transition-state theory on optB88-vdW//r2SCAN+rVV10 (no better than guessing on published processes) gives the initial uptake of isopropoxodimethylaluminium with no inhibitor on bare Cu(111) surface versus an amorphous Si3N4 surface with 4.3 NH2 per nm² and 4.3 NH per nm² (precursor at 10 Pa) (remark: r2SCAN+rVV10 missed its lab check on sticking probabilities; first steps on ideal surfaces, not a film's selectivity; one patch of a glass that a learned potential made; the slab has a lower form; this approach missed its lab check on selectivity; uptake on Cu(111) may be too high) a log10 of the ratio of the uptake rate on Cu(111) to that on Si3N4 at 150 °C of -0.1 and a log10 of the ratio of the uptake rate on Cu(111) to that on Si3N4 at 250 °C of -0.6.